Simulation summary

HSE06 + SOC predicts that holes in Sn5SeS4 (C2/m) has a highest power factor over relaxation time (600 K) of 42 ×10¹⁰ W/(m K² s) and a highest power factor over relaxation time (900 K) of 80 ×10¹⁰ W/(m K² s).
r2SCAN + SOC gives Bi2TeI (R-3m) (remark: The undoped crystal's own electrons and holes change the coefficient by 10 μV/K or more up to 10²⁰ per cm³ at 300 K, up to 10²⁰ at 600 K and up to 10²¹ at 900 K, and the second set's often at heavier doping and lower temperature too. Those values, of which some even have their sign reversed, hang on the overlap, and on giving electrons and holes the same relaxation time. r2SCAN can close a real gap. HSE06 gives these bands no gap) a undoped conductivity over relaxation time (c, 300 K) of 1.1 ×10¹⁸ per Ω m s, a undoped conductivity over relaxation time (c, 600 K) of 1.6 ×10¹⁸ per Ω m s and a undoped conductivity over relaxation time (c, 900 K) of 2.3 ×10¹⁸ per Ω m s.
r2SCAN with HSE06 band edges gives interstitial W (W_i) in WBa2O3F4 (Cc) (in the growth that favours it most) (remark: further charges may be stable) a formation energy with Fermi level in mid gap of -0.43 eV.
r2SCAN + SOC predicts that C14H12CdN8S2 (P-1) (remark: The holes are so heavy that they may hop rather than move in bands, which the calculation assumes) has a undoped Seebeck coefficient (900 K) of -926 μV/K.
r2SCAN + SOC predicts that Pd3TiLa2As4 (P-4m2) has a magnetic anisotropy constant of -0.093 MJ/m³ and a magnetic anisotropy energy of -0.12 meV per magnetic atom.
r2SCAN+rVV10 predicts that BiTm2Na3Se6 (C2/m) (remark: 4f levels left out) has a calculated band gap with spin-orbit coupling of 2.30 eV and a calculated least direct gap with spin-orbit coupling of 2.32 eV.
r2SCAN+U predicts that IrCrBiO6 (P42nm) has a field gradient's asymmetry (Bi) of 0.13.
DFT (r2SCAN) predicts that Ir3MnCa2 (R-3m) has a field gradient Vzz (Ir) of -24.3 ×10²¹ V/m², a field gradient's asymmetry (Ir) of 0.47, a quadrupole coupling size (Ir) of 480 MHz and a highest NQR line (Ir) of 249 MHz.
DD-RSH-CAM predicts that a Sb-on-Sr antisite (SbSr) in SrSb2F12 (P-1) has a transition level above valence band (+3/+1) of 4.73 eV.
DFT (r2SCAN) gives bismuth magnesium titanate (R3) a rms displacement along one axis at 298 K (Bi) of 0.087 Å, a rms displacement along one axis at 298 K (Mg) of 0.079 Å, a rms displacement along one axis at 298 K (Ti) of 0.074 Å and a rms displacement along one axis at 298 K (O) of 0.089 Å.
r2SCAN + SOC predicts that Al3CoZr2 (R-3m) has a magnetic anisotropy constant of 0.025 MJ/m³ and a magnetic anisotropy energy of 0.016 meV per magnetic atom.
r2SCAN shifted to the HSE06 gap gives NbBaO2N (P4/mmm) a direct absorption at 589 nm of 14 per μm.
DFT (r2SCAN) predicts that VCrMnS4 (Cm) has a rms displacement at 298 K (V, a) of 0.076 Å, a rms displacement at 298 K (V, b) of 0.081 Å, a rms displacement at 298 K (V, c) of 0.077 Å, a rms displacement at 298 K (S, a) of 0.082 Å, a rms displacement at 298 K (S, b) of 0.079 Å and a rms displacement at 298 K (S, c) of 0.078 Å.
r2SCAN with HSE06 band edges predicts that a substitutional Cl impurity at the O site (ClO) in PbRb2O3 (Pnma) (site 4c at 0.34 0.25 0.39, in the growth that favours it most) (remark: further charges may be stable) has a formation energy with Fermi level at valence band top (charge +1) of -0.39 eV.
DFT (r2SCAN) gives Pt4RhNi5 (P4/mmm) a field gradient Vzz (Rh) of -0.21 ×10²¹ V/m² and a field gradient's asymmetry (Rh) of 0.00.
DFT (r2SCAN) gives PtBaIO6 (P312) a volume of 16.1 Å³ per atom.
DFT (r2SCAN) predicts that AlIn2 (I4/mcm) has an energy above hull of 96 meV/atom.
r2SCAN+rVV10 predicts that the Mössbauer signal from 197Au nuclei in AuKPSeS2 (C2/m) has a quadrupole splitting (Au) of -5.36 mm/s, a field gradient Vzz (Au) of -50.4 ×10²¹ V/m² and a field gradient's asymmetry (Au) of 0.12.
DFT (r2SCAN) gives Mn4TaSc (R3m) a bulk modulus of 80 GPa.
DFT (r2SCAN) predicts that RuBiO4 (Pc) has a Neel temperature of 240 K and a slowest magnon speed of 8.4 km/s.
DFT (r2SCAN) gives Ca2NbO4 (Pbam) a mean Bader basin volume (Ca) of 11.5 Å³, a mean Bader basin volume (Nb) of 10.6 Å³ and a mean Bader basin volume (O) of 13.8 Å³.
DFT (r2SCAN) gives BaMn2Se3 (Cmcm) a Neel temperature of 100 K, a mean field temperature of 392 K, a magnon bandwidth of 56 meV, a fastest magnon speed of 17 km/s and a slowest magnon speed of 2.7 km/s.
r2SCAN+rVV10 shifted to the HSE06 gap gives CsK3ZnSb2 (P63/mmc) a direct absorption at 589 nm of 4.8 per μm.
r2SCAN+rVV10 predicts that InBiS2 (R-3m) has a field gradient Vzz (S) of 0.16 ×10²¹ V/m², a quadrupole coupling size (S) of 0.266 MHz and a highest NQR line (S) of 0.133 MHz.
r2SCAN + SOC gives Ru3Mn2V (P4/mmm) a magnetic anisotropy constant of 1.09 MJ/m³ and a magnetic anisotropy energy of 0.27 meV per magnetic atom.
r2SCAN with HSE06 band edges predicts that interstitial Nb (Nb_i) in tetragonal yttrium orthoniobate (I41/a) has a transition level above valence band (+5/+3) of 2.99 eV, a transition level below conduction band (+5/+3) of 2.46 eV, a transition level above valence band (+3/+2) of 3.29 eV, a transition level below conduction band (+3/+2) of 2.17 eV, a transition level above valence band (+2/+1) of 3.49 eV and a transition level below conduction band (+2/+1) of 1.96 eV.
DFT (r2SCAN) gives GaPt3Rh (Cmcm) a field gradient's asymmetry (Rh) of 0.33.
r2SCAN+rVV10 gives AuRb6I2Br3 (C2/m) a field gradient Vzz (Au) of 1.70 ×10²¹ V/m², a field gradient's asymmetry (Au) of 0.69, a quadrupole coupling size (Au) of 22.5 MHz and a highest NQR line (Au) of 12.1 MHz.
DFT (r2SCAN) predicts that IrRhVTa (I-4m2) has a field gradient Vzz (Ir) of 1.15 ×10²¹ V/m² and a field gradient's asymmetry (Ir) of 0.62.
HSE06 + SOC gives a Ga0.5Al0.5N/In0.3125Al0.5Ga0.1875N heterostructure grown on GaN(0001) (remark: this method failed a lab check: barrier for holes) a hole barrier from the first layer into the second of -0.272 eV.
DFT (r2SCAN) predicts that Ti3PtC (Cmcm) has a field gradient Vzz (Pt) of 24.7 ×10²¹ V/m², a field gradient's asymmetry (Pt) of 0.61 and a field gradient's asymmetry (C) of 0.33.
DFT (r2SCAN) gives Zn2AuY5 (I4/mcm) a field gradient Vzz (Au) of -1.73 ×10²¹ V/m², a field gradient's asymmetry (Au) of 0.00, a quadrupole coupling size (Au) of 22.9 MHz and a highest NQR line (Au) of 11.5 MHz.